HSEsol predicts that Be<sub>2</sub>P<sub>3</sub>SbSi<sub>2</sub> (space group C2) (lattice fixed to that of Be<sub>2</sub>Si<sub>2</sub>P<sub>3</sub>As) has a calculated band gap of 1.12 eV. HSE gives Ga<sub>2</sub>Mg (space group P-62m) a calculated band gap of 0.00 eV. Experimentally, Nb2O5 (phase not stated) has a band gap of 3.4 eV (approximate). GW (G0W0@r2SCAN) gives R-Nb<sub>2</sub>O<sub>5</sub> a calculated band gap of 3.80 eV. HSE predicts that Mg<sub>3</sub>SSe<sub>2</sub> (space group Immm) has a calculated band gap of 2.89 eV. r²SCAN predicts that Al<sub>2</sub>C<sub>4</sub>Mo<sub>5</sub>Ti (space group P3m1) (lattice fixed to that of TiNb<sub>5</sub>Al<sub>2</sub>C<sub>4</sub>) has a calculated band gap of 0.00 eV. HSE predicts that BaCaNi (space group P2<sub>1</sub>/m) ([100] axis strained uniaxially by +1%) has a calculated band gap of 0.00 eV. LDA gives low-pressure BMg<sub>3</sub>N<sub>3</sub> ([1-100] axis strained uniaxially by +1.5%) a calculated band gap of 1.23 eV. HSEsol+SOC gives ScZrNi2 (space group Amm2) a calculated band gap of 0.00 eV. HSE12 gives In3GaS3Se3 (space group R3) (-2% biaxial strain in the (0001) plane) a calculated band gap of 0.71 eV. HISS gives Cl<sub>4</sub>CsKPd (space group Pmmm) a calculated band gap of 4.15 eV. LDA gives VWPd2 (space group Cmmm) a calculated band gap of 0.00 eV. HSE12s gives Si<sub>2</sub>Te (space group Cmcm) (under an applied pressure of 2 GPa) a calculated band gap of 0.00 eV. HSE predicts that Ba<sub>4</sub>SSe<sub>3</sub> (space group P4/mmm) has a calculated band gap of 2.86 eV. DD-r2SCANH gives TlHI2 (space group C2/c) a calculated band gap of 4.66 eV. revTPSS predicts that Ru<sub>2</sub>TiV (space group P4/mmm) has a calculated band gap of 0.00 eV. LDA gives GaPtV<sub>6</sub> (space group Pm-3) a calculated band gap of 0.00 eV. DSH gives C<sub>5</sub>H<sub>3</sub>ClN<sub>2</sub>O<sub>2</sub> (space group P1) a calculated band gap of 5.30 eV. HSE gives InAl3AsSb3 (space group R3m) a calculated band gap of 0.40 eV. HSE gives Cs4Cd2SnSi (space group Amm2) (on the lattice of Cs4Zn2SnSi) a calculated band gap of 0.68 eV. HSE predicts that NiCuAl2 (space group Fm-3m) has a calculated band gap of 0.00 eV. LAK predicts that Li<sub>2</sub>Se<sub>3</sub>Sn (space group Imm2) has a calculated band gap of 1.56 eV. TPSSh gives BaK<sub>2</sub>O<sub>7</sub>Ta<sub>2</sub> (space group I4/mmm) a calculated band gap of 3.01 eV. GW (G0W0@r2SCAN) gives GeO<sub>4</sub>Si (space group I4<sub>1</sub>md) ([110] axis strained uniaxially by +2%) a calculated band gap of 6.03 eV. CAM-B3LYP predicts that At<sub>2</sub>Pb (space group P6<sub>3</sub>mc) (uniaxial ε_[11-20] = +2.4%, ε<sub>⊥</sub> = 0) has a calculated band gap of 4.59 eV.